DFT results

La2Pd4AlSn3 (P-4m2) by DFT (r2SCAN) → Drude plasma energy ħΩ_p 4.23 eV, √⟨v_F²⟩ 4.96 ×10⁵ m/s, bulk resistivity × electron mean free path 14.9 ×10⁻¹⁶ Ω m², lowest plasma frequency ωp 3.27 eV, largest principal plasma frequency 4.64 eV, ρ0λ along the best axis 12.4 ×10⁻¹⁶ Ω m²